DFT results

When half-Heusler GaPtTa is calculated with DFT (r2SCAN), the formation energy is -0.70 eV per atom.